OH-terminated amorphous Ta2O5 (4.7 OH nm⁻²), reaction [C4H9S]* + MoO2Cl2 → Cl* + [C4H9S]MoO2Cl at a full inhibitor layer of butanethiol (bound by BuSH + OH* → C4H9S* + H2O; 3.1 per nm²), 1.27 nm² cell, gas at 10 Pa by transition-state theory on ωB97M-V//r2SCAN+rVV10 (remark: not checked against measurements; one patch of a glass that a learned potential made; the slab has a lower form; with estimated vibrations) → Arrhenius-form activation energy for release of the gaseous product from the surface at 400 °C 1.19 eV, log10 k in s⁻¹ for the product desorption step at 400 °C 11.5
hydroxylated monoclinic ZrO2(-111), with 4.5 bridging OH per nm², carrying the product of O-H* + Ru(tmm)(CO)3 → O-Ru(CO)3(tmm·H)*, reaction Ru(CO)3(tmm·H)* + H2 → Ru(CO)2(tmm·H)(H2)* + CO, 1.33 nm² cell, gas at 10 Pa by transition-state theory on r2SCAN+rVV10 (remark: not checked against measurements) → Arrhenius-form activation energy for release of the gaseous product from the surface at 250 °C 0.38 eV, log10(ν_des / s⁻¹) of the gaseous product at 250 °C 15.3, log10 k in s⁻¹ for the product desorption step at 250 °C 11.6